Within GGA-PBEsol, WMoSi4 (P2) (-3% biaxial strain in the (001) plane) (remark: doubtful) is found to have an E_strained − E_unstrained of 37.62 meV per atom. Within GGA-PBEsol, a nanosheet of PbO (uniaxially strained in-plane by +3%, normal to a shortest lattice vector) is found to have an E_strained − E_unstrained of -0.207 meV per atom and a uniaxial membrane stress (negative in compression) of -0.051 N/m. monoclinic HfPtS4 (P2/m, No. 10) (-1.5% isotropic strain within the (100) plane) was studied in r2SCAN+D3(BJ), where its E_strained − E_unstrained equals 4.688 meV per atom and its ⟨σ_∥⟩ (tension positive) equals -2.470 GPa. In2GaPSb2 (I-4m2) (-1% uniaxial strain along [001]) was studied in GGA-PBEsol, where its E_strained − E_unstrained equals 0.458 meV per atom and its uniaxial stress (tension positive) equals -0.492 GPa. Within MACE-MPA-0 (machine-learned potential), trigonal HfTiSn2O8 (P3m1, No. 156) (under uniaxial strain of +1% in the [0001] direction) is found to have an E_strained − E_unstrained of 0.492 meV per atom and a uniaxial stress (tension positive) of 0.551 GPa. tetragonal ZrTi3O8 (P-4m2, No. 115) (under uniaxial strain of +1.5% in the [001] direction) was studied in rigid-ion Morse (force field), where its E_strained − E_unstrained equals 1.415 meV per atom and its uniaxial stress (tension positive) equals 2.453 GPa. Within LDA, MoCrS4 (P-6m2) (+2.4% biaxial strain in the (0001) plane) is found to have an E_strained − E_unstrained of 15.47 meV per atom and a ⟨σ_∥⟩ (tension positive) of 6.319 GPa. Within PET-MAD-S 1.6 (machine-learned potential), trigonal Sc3Ga5BAl3N12 (P31m, No. 157) (-2% isotropic strain within the (10-10) plane) is found to have an E_strained − E_unstrained of 9.794 meV per atom and a ⟨σ_∥⟩ (tension positive) of -6.917 GPa. monoclinic GeSi5 (C2/m, No. 12) (under uniaxial strain of +2% in the [010] direction) was studied in GGA-PBEsol, where its E_strained − E_unstrained equals 3.816 meV per atom and its uniaxial stress (tension positive) equals 2.953 GPa. Within MACE-MPA-0+D3(BJ) (machine-learned potential), trigonal BiSbTe2 (P3m1, No. 156) (under biaxial strain of -3.6% in the (0001) plane, other dimensions fixed) is found to have an E_strained − E_unstrained of 25.13 meV per atom and a ⟨σ_∥⟩ (tension positive) of -3.636 GPa. Ga2InP2As (Imm2) (-1.6% uniaxial strain along [100]) was studied in GGA-PBEsol, where its E_strained − E_unstrained equals 2.029 meV per atom and its uniaxial stress (tension positive) equals -1.820 GPa. orthorhombic In3PAsSb (Imm2, No. 44) (+0.75% isotropic strain within the (001) plane) was studied in PBEsol+D3, where its E_strained − E_unstrained equals 0.733 meV per atom and its ⟨σ_∥⟩ (tension positive) equals 0.522 GPa. Within RPBE, SnGe3 (P-3m1) (+1.6% biaxial strain in the (0001) plane, other dimensions held) is found to have an E_strained − E_unstrained of 4.879 meV per atom and a ⟨σ_∥⟩ (tension positive) of 1.780 GPa. monoclinic LaScBr4Cl2 (Pm, No. 6) (under uniaxial strain of -1.5% in the [001] direction) was studied in PET-OMat-S+D3(BJ) (machine-learned potential), where its E_strained − E_unstrained equals 1.568 meV per atom and its uniaxial stress (tension positive) equals -0.032 GPa. hexagonal HfSiC2 (P6_3mc, No. 186) (+0.8% isotropic strain within the (0001) plane) was studied in GGA-PBE, where its E_strained − E_unstrained equals 1.340 meV per atom and its ⟨σ_∥⟩ (tension positive) equals 2.514 GPa. rhombohedral BiFeO3 (R3c) (+1.5% biaxial strain in the (0001) plane) was studied in SevenNet-l3i5 (machine-learned potential), where its E_strained − E_unstrained equals 4.776 meV per atom and its ⟨σ_∥⟩ (tension positive) equals 3.909 GPa.